DFT results

1. gas-phase dissociative ionization e⁻ + GaMe3(PH3) → GaMe3⁺ + PH3 + 2 e⁻: PBE0-D3(BJ)//ωB97X-D3(BJ) (remark: not checked against measurements) thermochemical threshold Eth(0 K) 8.78 eV
2. wurtzite InN (#186), C incorporated on the N sublattice (CN): DD-RSH-CAM (remark: this charge state isn't settled) shortest C–In bond length, q = +1 2.21 Å, carbon displacement from the lattice site in the +1 charge state 0.05 Å, shortest C–In bond length, q = 0 2.19 Å, carbon displacement from the lattice site in the 0 charge state 0.04 Å
3. indium zinc oxide (amorphous, 2 In per 1 Zn), O atom (neighbours Zn at 1.93 Å (which has 4 O), In at 2.10 Å (5 O), In at 2.11 Å (4 O); 2.45 Å from the defect) at interstitial H (charge -1; as H on metal; nearest metals Zn at 1.7 Å, In at 2.0 Å, Zn at 2.7 Å, In at 2.8 Å and In at 3.2 Å): DFT-r2SCAN (remark: not checked against measurements; a learned potential made the glass; usually not the lowest form at this charge; without the cell's charged background, about 0.2 eV higher per unit of positive charge; with the core hole its sign may differ) O 1s binding energy shift without final-state effects, relative to the O average in the defect-free film -0.31 eV, initial-state O 1s core-level shift (CLS) from the same atom's binding energy in the pristine structure -0.60 eV
4. nitrogen-on-oxygen substitutional defect in InGaZnO₄ (amorphous, 3 K/ps cooling), on O site, pre-defect bond distances 1.97 Å to Zn and 2.10/2.27/2.45 Å to In: DFT-r2SCAN (remark: a learned potential made the glass; not checked against measurements, and a related check on crystals missed; one site in one model) (+/-) defect level above the top of the valence band 0.89 eV
5. clean Cu(111), reaction HfCp(NMe2)3 → C11H22HfN3* + H* (by C-H scission; HfCp(NMe2)3 = (cyclopentadienyl)tris(dimethylamido)hafnium) at a full inhibitor layer of benzotriazole (bound by benzotriazole → C6H4N3* + ½ H2; 4.7 per nm²), less one molecule per cell,, 10 Pa gas pressure, 1.48 nm² cell: transition-state theory on optB88-vdW//r²SCAN+rVV10 (remark: not checked against measurements; a product has no bond to the surface, and might desorb; the inhibitors move aside, over an unknown barrier; with estimated vibrations) log10 of the backward rate constant (s⁻¹) at 250 °C -3.8
6. Ru(10-15) with adsorbed CH₃CH₂C(C)O: rev-vdW-DF2 net Bader charge of the adsorbate -0.91 e, work-function difference between the surface with and without the adsorbate, one adsorbate per 1.35 nm² -0.26 eV, harmonic ν_max of the adsorbate 3026 1/cm
7. organosilicate glass (SiCOH) with CH3/Si = 2/3 (Si₂₇C₁₈O₄₅H₅₄ model), reaction Si-O + H2S → Si-SH + H-O of one molecule with one Si-O bond, one representative site, d(Si–O) = 1.62 Å, ∠Si–O–Si = 139°, attacked Si bound to 4 O, leaving O to 2 Si: rev-vdW-DF2 on r²SCAN+rVV10 geometries (remark: the same calculation in r2SCAN+rVV10 missed its lab check on reaction energies; the glass is a bond-switching model) reaction energy ΔE referenced to the isolated molecule and the bare glass, negative if favorable 0.71 eV
8. CuAl2-type Zr₂Rh, geometry optimized at the r²SCAN level: HSE06 + Boltzmann transport with a constant relaxation time (remark: the same calculation in r2SCAN missed its lab check on Hall coefficients for a constant mean free path; the lattice has imaginary phonons at 295 K in one or more functionals) ordinary RH at 295 K (H ∥ a, low-field limit, negative if electron-like) 1.75 ×10⁻¹⁰ m³/C, normal Hall coefficient at 295 K in a weak magnetic field parallel to c (negative for n-type conduction) -1.59 ×10⁻¹⁰ m³/C, direction-averaged ordinary low-field Hall coefficient RH at 295 K (negative for electrons) 0.634 ×10⁻¹⁰ m³/C
9. Cl-passivated Si(100)-2×1 with each dimer atom bonded to one Cl, reaction GeCl4 → GeCl3* + Cl* (opening one of the surface's Si-Si bonds), lateral cell area: 1.18 nm²: rev-vdW-DF2//r²SCAN+rVV10 (remark: not checked against measurements) reaction energy from the separated reactants to the adsorbed products 1.14 eV
10. α-Al₂O₃ (#167), O vacancy next to C incorporated on the Al sublattice (VO–CAl), defect charge of +1: DFT-r2SCAN (remark: such values missed their lab check) initial-state chemical shift of the O 1s binding energy with respect to the defect-free host, averaged over 2 atoms located 1.9 Å from the center of the defect 2.37 eV, initial-state chemical shift of the oxygen 1s binding energy, referenced to the perfect host, for the atom with the 3rd highest value among 3 distinct kinds located 2.6 Å from the centre of the defect -0.82 eV, initial-state O 1s core-level binding energy shift relative to the pristine crystal for an atom 2.6 Å from the defect center (2nd highest value among 3 inequivalent site types at that distance) 0.62 eV, oxygen 1s initial-state chemical shift in binding energy, referenced to the perfect host and averaged over the 2 atoms in the highest-valued of 3 distinct sets located 2.6 Å from the centre of the defect 0.74 eV, O 1s initial-state CLS (binding-energy scale, perfect-crystal reference) of one atom at a distance of 2.7 Å from the defect centre -0.89 eV, initial-state O 1s core-level binding-energy shift relative to the perfect crystal (single atom 3.1 Å from the defect center, lower value of the 2 inequivalent sites at that distance) 0.74 eV
11. tetragonal (P42/nmc) HfO2 with N on 9.38% of the anion sites and compensating vacancies on 4.69% of the O sites, stress-free, Hf32O55N6 cell: DFT-HSE06 (remark: not checked against measurements; the tetragonal cell is distorted, and is tetragonal only on average; the cell is held, and may deform if free) direction-averaged optical permittivity 4.68
12. CH₃N(C)CH₂CH₂N(CH₃)CH₃/NiAl(110) with mixed Al/Ni termination: RPBE//rev-vdW-DF2 (remark: the same calculation in rev-vdW-DF2 missed its lab check) ΔE_form with CH₄, NH₃ and H₂ gases as the energy reference 8.57 eV
13. bare W(110), (diisopropylamino)silane adsorbed on a full inhibitor layer of (dimethylamino)trimethylsilane (bound by SiMe3(NMe2) → SiC5H14N* + ½ H2; 2.0 per nm²), less one molecule per cell,, 1.48 nm² cell: r²SCAN+rVV10 closest approach of the molecule's Si to any surface W atom 2.52 Å, vertical distance of the precursor's Si above the undisturbed layer's highest heavy atom -2.9 Å, net Bader charge of the adsorbed molecule -0.81 e
14. Ti-doped InGaZnO₄ (R3m, 11.1% of Zn sites substituted, 1.4×10²¹ cm⁻³), crystalline, Ga and Zn in distinct layers, ordered neutral dopants, lattice constants fixed at pristine r2SCAN values, SOC neglected: HSE06 on r²SCAN geometries (remark: not checked against measurements) valence-band shift ΔEv relative to the undoped crystal, aligned at the host cores -0.148 eV, remaining spectral weight at the top of the valence band 69 %, projection of the VBM state onto Ti 0.4 %, energy of the minority-spin valence band edge relative to the majority-spin edge 0.002 eV, CBM energy of the doped crystal relative to the pristine CBM, after alignment at the host cores -0.126 eV, unfolded weight at the conduction band edge Ec 99 %
15. gas-phase reaction PbEt → Pb + Et: a collision-limit estimate on CCSD(T)//PBE0-D3(BJ) (remark: not checked against measurements; spin-orbit coupling is treated only roughly) upper-limit estimate of log10(k∞ / s⁻¹) at T = 200 °C 2.2, upper-limit estimate of log10(k∞ / s⁻¹) at T = 300 °C 4.6, upper-limit estimate of log10(k∞ / s⁻¹) at T = 400 °C 6.2
16. gaseous GeCl2(OtBu)⁺, singlet, cation of: (tert-butoxo)dichlorogermanium: ωB97X-D3(BJ) (remark: the ion is at best metastable) central atom–ligand distance d(Ge–Cl) 2.053 Å, germanium–oxygen distance 1.676 Å, Cl-Ge-Cl bond angle 117 degrees, smallest ∠(Cl–Ge–O) 116 degrees, widest Cl–Ge–O angle 127 degrees
17. H-covered Si(001)-2×1, reaction GeCl2(g) + H* → GeHCl2* (insertion in a surface bond) at a surface Ge atom next to Si, 2.36 nm² cell: r²SCAN+rVV10 Ge-Ge distance at the transition state (a bond that the reaction forms) 2.58 Å, TS bond length of the new Ge-H bond 1.71 Å, saddle-point distance R(Ge···H) of the bond broken in the reaction 1.98 Å, lower bound on the imaginary frequency of the transition state 247 1/cm
18. Ge(100)-(2×1), with one Cl on each dimer atom, etch step (*Ge)2(*GeCl)GeCl + HCl(g) → (*Ge)(*GeCl)GeCl2 + *GeH (HCl breaking the Ge-Ge back bond), 1.28 nm² cell: transition-state theory on RPBE//r²SCAN+rVV10 (remark: r2SCAN+rVV10 missed its lab check on barriers) log10(rate/s⁻¹) per free site, from the gas at 1 Torr and 25 °C -33.0, log10(rate/s⁻¹) per free site, from the gas at 1 Torr and 250 °C -17.7, log10(rate/s⁻¹) per free site, from the gas at 1 Torr and 600 °C -9.3
19. SiH3(NMe2) adsorbed on α-cristobalite SiO2(101) with 4.9 single silanols per nm², adsorbed without dissociation, 0.61/nm²: r²SCAN+rVV10 (remark: this method missed its lab check) energy of adsorption, negative when adsorption is favorable -0.72 eV
20. an isolated pair of neutral Ne and Pb atoms, lowest electronic state found, positive if the Pb end is positive: scalar-relativistic r²SCAN dipole moment with the atoms 1.2 Å apart -4.21 D, dipole moment with the atoms 1.3 Å apart -3.82 D, dipole moment with the atoms 1.4 Å apart -3.49 D, dipole moment with the atoms 1.5 Å apart -3.17 D, dipole moment with the atoms 1.6 Å apart -2.85 D, dipole moment with the atoms 1.8 Å apart -2.21 D
21. vacant O site with 2 N occupying 2 adjacent O sites, near the amorphous Al₂O₃/amorphous InGa₃Zn₂O₈ interface, 0.3 Å from interface 1 on the amorphous InGa₃Zn₂O₈ side: DFT-r2SCAN (remark: one site in one model; one charge is only metastable; includes a wider rearrangement of the stack; the same calculation in HSE06 missed its lab check) ε(+3/+2) − E_VBM, a-InGa₃Zn₂O₈ 1.80 eV
22. Ba-doped tetragonal (P42/nmc) ZrO₂ with Ba on 3.12% of cation sites and compensating vacancies on 1.56% of O sites, coherent with the (001) plane of the polar phase at -2% biaxial strain, in its own most stable orientation, one SQS supercell (Zr₃₁BaO₆₃): r²SCAN+rVV10 average volume per cation 33.72 Å^3, average biaxial film stress σf (compressive negative) -3.8 GPa
23. Sb_Si in TaSi₂(10-12) (Si-terminated, top-plane site): rev-vdW-DF2 height of the antimony atom over the uppermost atoms of the pristine surface 0.43 Å, off-site relaxation distance of antimony 0.44 Å, d_min(Sb–Si) 2.80 Å, d_min(Sb–Ta) 2.86 Å, net Bader charge of Sb -0.31 e, maximum host-atom displacement 0.05 Å
24. bond scission in a free Mo(C₄H₆)(CO) molecule to form Mo(C₄H₆) and CO, ligand: butadiene: r²SCAN-D4//ωB97X-D3(BJ) (remark: not checked against measurements; a ground state's spin is unsure) ΔE_diss(0 K) 2.38 eV